Compound  Symmetry  Case  Functional  Remark  Result
HfBr₄ adsorption complex on fully NH-terminated TiN(111), the NH sitting in the following N layer positions  -  coverage 1.08 per nm², intact  r2SCAN+rVV10  an idealized termination  net charge of the adsorbed species by Bader partitioning -0.09 e; Φ(with adsorbate) − Φ(without adsorbate) 3.44 eV
gas-phase dissociative electron attachment e⁻ + Zn(vinyl)2 → Zn(vinyl) + C2H3⁻  -  -  PBE0-D3(BJ)//ωB97X-D3(BJ)  not checked against measurements  Eth (thermochemical, 0 K) 2.86 eV
3C-SiC (F-43m) with Te on 0.926% of the C sites (4.5×10²⁰ cm⁻³)  -  periodic array of neutral dopants, at the undoped r2SCAN lattice  r2SCAN meta-GGA  not checked against measurements  (EF − E_CBM)_SOC − (EF − E_CBM)_noSOC for the rigid-band pristine host with the same number of electrons 0.000 eV
single oxygen atom adsorbed on a suspended GaSe monolayer  -  -  r2SCAN+rVV10  -  charge state with the lowest formation energy at midgap EF 0.00 e
bare Cu(111)  -  reaction HfCp(NMe2)3 → Hf(C5H5)(NMe2)2* + NMe2* (HfCp(NMe2)3 = (cyclopentadienyl)tris(dimethylamido)hafnium) at a full inhibitor layer of HCOOH (bound by HCOOH → CHO2* + ½ H2; 6.7 per nm²), less one molecule per cell,, 1.48 nm² cell, gas at 10 Pa  transition-state theory on optB88-vdW//r2SCAN+rVV10  not checked against measurements; the inhibitors move aside, over an unknown barrier; the product can fall back, so it assumes a further step that takes 1 s; with estimated vibrations  log10 of the net rate per site in s⁻¹ at 150 °C, ignoring competing reactions 3.4; log10 of the net rate per site in s⁻¹ at 250 °C, ignoring competing reactions -0.4; log10 of the net rate per site in s⁻¹ at 350 °C, ignoring competing reactions -3.1
*H₂O + *O → 2 *OH over Al₃Sc(111) (Al/Sc-terminated)  -  -  RPBE//rev-vdW-DF2  -  reaction barrier referenced to the separately adsorbed reactants 0.60 eV
4H-SiC  P63mc  interstitial N next to interstitial N, 4H polytype, charge 0, on the C site with 4 Si at 1.89 Å, atom: N with 1 C at 1.43 Å and 2 Si at 1.65 to 1.70 Å, part of the defect  r2SCAN ΔSCF  such values missed their lab check  ΔEB(N 1s) relative to N_C (q = +1) -2.23 eV; N 1s initial-state CLS vs. N_C (q = +1) -2.66 eV; core-hole screening contribution to the N 1s binding-energy shift with respect to substitutional N_C with charge +1 0.43 eV
Rh self-diffusion along the coherent interface of Rh(111) with Ru(0001)  -  matched at 1:1 surface cells, rotated by 0°, Ru strained by -0.6% and -0.6%  RPBE  the same calculation in r2SCAN missed its lab check; an idealized interface  vacancy migration barrier along [1̄01] (Rh vacancy) 1.69 eV; vacancy migration barrier along [12̄1] (Rh vacancy) 1.69 eV; rhodium self-interstitial migration barrier, [1̄01] direction 0.13 eV; rhodium self-interstitial migration barrier, [12̄1] direction 0.13 eV
the reaction CH4* → CH3* + H* on Si/Ti-terminated C54-TiSi2(131) (axes a < b < c)  -  -  r2SCAN+rVV10//rev-vdW-DF2  not checked against measurements  reaction energy with each species adsorbed separately 0.35 eV
the gas-phase dissociation ZrH4⁻ → ZrH3⁻ + H  -  -  ωB97M-V//ωB97X-D3(BJ)  not checked against measurements; a ground state's spin is unsure  D(0 K) 3.34 eV
gas-phase formation of NbClF₄ and AlCl₂F from NbF₅ and AlCl₃ via ligand exchange  -  -  ωB97X-D3(BJ)  -  ΔrS(298 K, 1 bar) 16.6 J/(mol K); ΔZPE_rxn 0.2 kJ mol⁻¹
single Co adatom on monolayer WS₂  -  -  transition-state theory on rev-vdW-DF2 with r2SCAN+rVV10's prefactor  the same calculation in r2SCAN+rVV10 missed its lab check on barriers  adatom hop rate per path along the easy diffusion direction at 25 °C 0.0036 s⁻¹; adatom hop rate per path along the easy diffusion direction at 100 °C 3.9 s⁻¹; adatom hop rate per path along the easy diffusion direction at 250 °C 12000 s⁻¹; adatom hop rate per path along the easy diffusion direction at 400 °C 970000 s⁻¹
uncovered (0001) face of ruthenium  -  I atom (in I3Ti; bonded to Ti, and to 3 Ru of the surface; one of 3 alike) of reacted TiI4 (split into I3Ti (on Ru) and I (on Ru)), coverage 0.99 per nm²  r2SCAN+rVV10  other products may be lower  d_I-Ti 2.87 angstrom; shortest I(adsorbate)–Ru(surface) bond length 2.81 angstrom; max. I-Ru bond length (adsorbate-substrate) 2.86 angstrom; height z (z = 0 at the top heavy atom of the adsorbate-free surface) 2.4 angstrom
gas-phase dissociation AsH2(OiPr) → AsH(OiPr) + H  -  -  B2GP-PLYP-D3(BJ)//ωB97X-D3(BJ)  not checked against measurements  energy required to break the bond at T = 0 K 2.84 eV
a-InGaZnO₄ cooled at a rate of 3 × 10¹² K/s  -  O atom (bonded to 1 In, 1 Ga and 1 Zn; 2.55 Å from the defect) at an O vacancy (charge +2; the missing O was bonded to 2 In, 1 Ga and 1 Zn; nearest metals Zn at 2.0 Å, In at 2.4 Å, Ga at 2.6 Å, In at 2.8 Å and Zn at 3.2 Å)  LAK on r2SCAN geometries  such values missed their lab check; a learned potential made the glass  electric quadrupole coupling constant C_Q of the O-17 nucleus 5.73 MHz
amorphous mixed oxide of indium, gallium and zinc in the atomic proportions 1:3:6  -  O atom (bonded to 1 Ga and 2 Zn; 2.51 Å from the defect) at an O vacancy (charge +2; the missing O was bonded to 1 In and 3 Zn; nearest metals Zn at 2.2 Å, In at 2.4 Å, Zn at 2.8 Å, Ga at 3.0 Å and Zn at 3.0 Å)  r2SCAN meta-GGA  not checked against measurements; a learned potential made the glass; without the cell's charged background, about 0.2 eV higher per unit of positive charge; with the core hole its sign may differ  initial-state chemical shift of the O 1s binding energy from its mean in the defect-free film -0.04 eV; initial-state O 1s core-level binding energy shift relative to the same atom in the defect-free structure 0.14 eV
HCO adsorbed on Ir(111) precovered with 3.9 CH per nm²  -  1.03 nm² cell  rev-vdW-DF2  -  closest C(ads)–Ir(surf) contact 1.95 angstrom; closest O(ads)–Ir(surf) contact 2.20 angstrom; C–H bond length in the adsorbate 1.11 angstrom; C–O bond length in the adsorbate 1.26 angstrom
Sn2 cluster adsorbed on monolayer MoS₂  -  lowest form found, unreacted with the surface  r2SCAN+rVV10  this method missed its lab check  binding energy per atom relative to isolated adatoms (positive = bound) 0.77 eV; energy cost of splitting off one atom as an isolated adatom 1.55 eV; Eb/n relative to isolated gas-phase atoms (positive = bound) 1.96 eV
zinc blende GaN with Zn on 2.08% of the cation sites and O on 2.08% of the anion sites  -  stress-free, one quasi-random Ga47ZnN47O cell  r2SCAN+rVV10  -  volume per cation 22.65 Å3
amorphous mixed oxide of indium, gallium and zinc in the atomic proportions 1:1:2  -  O atom (bonded to 2 In and 1 Ga at 1.84 to 2.06 Å), defect-free, quenched sample 2  r2SCAN with semicore states  such values missed their lab check; a learned potential made the glass  electric quadrupole coupling constant C_Q of the O-17 nucleus 6.29 MHz
gas-phase ion-pair formation e⁻ + GaMe2(NSi2H6) → GaMe2⁺ + NSi2H6⁻ + e⁻  -  -  ωB97M-V//ωB97X-D3(BJ)  not checked against measurements  Eth (thermochemical, 0 K) 7.20 eV
gaseous AuMe3  -  name: trimethylgold  binary-encounter-Bethe (BEB) theory on Hartree-Fock orbitals with an ωB97M-V threshold  not checked against measurements; Hartree-Fock's electronic state may differ from DFT's  electron-impact TICS at 70 eV 14.7 Å²; electron-impact TICS at 100 eV 14.4 Å²; electron-impact TICS at 200 eV 11.6 Å²; electron-impact TICS at 500 eV 6.87 Å²; electron-impact TICS at 1000 eV 4.19 Å²
aqueous cleavage of the Ge-Ge bond of GeH2(GeH3)-GeH3 (a cluster model of germanium) by acid hydrolysis with H3O⁺  -  3 further explicit waters, etchant at 1 mol/L, direct path with no adduct  r2SCAN-D4/SMD//B3LYP-D4  this method missed its lab check  ΔG of the reactant complex vs. separated reactants (25 °C) 33.6 kJ mol⁻¹; G(TS) − G(separated reactants) at 25 °C for forming Ge-O, breaking Ge-Ge and transferring 2 H 181.7 kJ mol⁻¹; G(product complex) − G(separated reactants) at 25 °C 54.8 kJ mol⁻¹
the gas-phase silylation CuCl + Si2H6 → Cu(SiH3) + SiH3Cl  -  -  transition-state theory with Eckart tunneling on PBE0-D3(BJ)//ωB97X-D3(BJ)  not checked against measurements; overstated, as the saddle lies below the reactants  log10 k at 100 °C (high-pressure limit, k in cm³ molecule⁻¹ s⁻¹) -9.7; log10 k at 200 °C (high-pressure limit, k in cm³ molecule⁻¹ s⁻¹) -10.2; log10 k at 300 °C (high-pressure limit, k in cm³ molecule⁻¹ s⁻¹) -10.6; log10 k at 400 °C (high-pressure limit, k in cm³ molecule⁻¹ s⁻¹) -10.9
amorphous ternary oxide containing indium and zinc in a mole ratio of 1 to 1  -  Zn atom (bonded to 4 O at 1.90 to 2.00 Å), defect-free, quenched sample 4  HSE06 on r2SCAN geometries  such values missed their lab check; a learned potential made the glass  ⁶⁷Zn quadrupolar coupling constant C_Q -14.0 MHz
θ-Al₂O₃  C2/m  Hᵢ-F_O, in its lowest form at each charge  DD-r2SCAN  not checked against measurements  lowest eigenvalue of the elastic dipole tensor in charge state -2, with the Fermi level at the VBM (positive for lattice expansion) 6.3 eV; intermediate principal value of the elastic dipole tensor (positive = expansive) for charge state -2, Fermi level at the VBM 12.2 eV; highest principal component of the elastic dipole tensor, P_max (charge state -2, Fermi level at the valence band maximum, positive for expansion of the host) 24.3 eV
amorphous mixed oxide of indium, gallium and zinc in the atomic proportions 4:1:1  -  O atom (bonded to 3 In and 1 Zn; to 3 In without the defect; 3.30 Å from the defect) at interstitial H (charge -1; as a hydroxyl; nearest metals Ga at 2.3 Å, In at 2.4 Å, In at 2.6 Å, Zn at 2.7 Å and In at 2.7 Å)  LAK on r2SCAN geometries  such values missed their lab check; a learned potential made the glass; metals trap two of the electrons, and in HSE06 such forms are almost never as stable as charge +1  electric quadrupole coupling constant C_Q of the O-17 nucleus -2.68 MHz
Pt  Fm3̄m  A-type step on the (111) surface, unreconstructed, one layer high, from the vicinal (557) surface with terraces 13.6 Å wide, mean over the Pt atoms with 9 neighbours within 3.32 Å  GGA-PBEsol  -  outward displacement from the bulk position normal to the vicinal surface 0.00 angstrom; average bond length change relative to bulk -0.5 %; mean energy of the filled d states (EF set to zero) -2.78 eV
o-HfO₂  Pca2₁  Hᵢ-Si_Hf, charge -1, C1 symmetry, local vibrational mode: the 4th highest of 6, a bend or wag of H across its bond to Si  r2SCAN meta-GGA  -  fraction of the mode's kinetic energy localized on the defect's H atom 0.40; squared amplitude of the normalised mass-weighted eigenvector on one O atom at a distance of 1.64 Å from the defect Si 0.30; fraction of the mode's kinetic energy localized on the defect's Si atom 0.17
aqueous-phase [Fe(C₂H₃N)(H₂O)₅]3+  -  octahedral, sextet, ligand bound by 1 N; ligand, in any protonation state: acetonitrile  ωB97M-V/SMD//B3LYP-D4 with no outer waters  -  intrinsic atomic orbital (IAO) charge of the Fe atom 2.01 e; intrinsic atomic orbital charge on the acetonitrile ligand 0.17 e; mean IAO fragment charge per aquo ligand 0.16 e; q_IAO(most positive H) 0.461 e; spin population ρs(Fe) 4.41
one adsorbed Ag atom on an Pd(111) substrate  -  -  r2SCAN+rVV10  this method missed its lab check on barriers; the slab's magnetism may be an artefact  hopping barrier along the easiest diffusion direction 0.087 eV
(3NH₂ + NH₃)/AlN(0001) with one adsorbate on each top-layer Al  -  F atom (no bond to the surface; accepting 3 H bonds from N) of reacted XeF2 (split into Xe (with no bond to the surface), F (with no bond to the surface) and F (on Al)), coverage 1.00 per nm²  PBEsol ΔSCF on r2SCAN+rVV10 geometries  not checked against measurements; the slab has an unscreened polarization field; other products may be lower  ΔBE(F 1s) vs. F bonded to Xe in XeF₂(g) -5.11 eV